First-principles data

OFR2 gives ScIn2AlN4 [R-3m] a formation enthalpy of -0.78 eV/atom. DFT (PBEsol) predicts that HfS [P63/mmc] has a formation enthalpy of -1.57 eV/atom. OFR2 gives In3Ga2AsSb4 [R3m] (remark: doubtful: it includes the strain energy of another functional's geometry) a formation enthalpy of -0.19 eV/atom. SevenNet-l3i5 (machine-learned potential) predicts that BaAg2SiTe3Se [Cm] has a formation enthalpy of -0.61 eV/atom.